First-principles data

VCo2Al (space group Fm-3m) was studied in PET-OMat-S (machine-learned potential), where its max. Γ phonon freq. (computed cell) equals 375.0 cm⁻¹.
sodium hexachlorostannate (space group P-31m) was studied in DFT (r2SCAN), where its max. Γ phonon freq. (computed cell) equals 304.3 cm⁻¹.
HfZr2Ru3Fe3Si3 (space group Imm2) was studied in hybrid DFT (HSE06), where its max. Γ phonon freq. (computed cell) equals 352.4 cm⁻¹ and its mixing enthalpy with respect to F-43m ZrRuFeSi and F-43m HfRuFeSi equals -0.187 meV/atom.
Within DFT (r2SCAN), Y6C3Se2S (space group C2/m) is found to have a max. Γ phonon freq. (computed cell) of 461.9 cm⁻¹ and a mixing enthalpy with respect to R-3m Y2CS and R-3m Y2CSe of 4.845 meV/atom.
Within MACE-MPA-0 (machine-learned potential), IrPO4 (space group I41md) is found to have a max. Γ phonon freq. (computed cell) of 862.3 cm⁻¹.
Within r2SCAN+D3(BJ), BaSrZrPdO6 (space group F-43m) is found to have a max. Γ phonon freq. (computed cell) of 796.5 cm⁻¹.
Within optB86b-vdW, cubic barium zirconate (space group Pm-3m) is found to have a max. Γ phonon freq. (computed cell) of 794.6 cm⁻¹.
the indium aluminum phosphide InAl3P4 (space group Pmm2) was studied in DFT-PBEsol, where its max. Γ phonon freq. (computed cell) equals 437.6 cm⁻¹.
Within DFT (r2SCAN), CdZn2OTe2 (space group Imm2) is found to have a max. Γ phonon freq. (computed cell) of 363.9 cm⁻¹.
zinc blende cadmium oxide was studied in DFT-PBEsol, where its max. Γ phonon freq. (computed cell) equals 456.6 cm⁻¹.
bismuth antimonate (space group P1) was studied in DFT (r2SCAN), where its max. Γ phonon freq. (computed cell) equals 732.9 cm⁻¹ and its mixing enthalpy with respect to C2/c BiO2 and C2/c SbO2 equals -3.201 meV/atom.
Bi2Te5 (space group C2/m) was studied in r2SCAN+D3(BJ), where its max. Γ phonon freq. (computed cell) equals 154.7 cm⁻¹.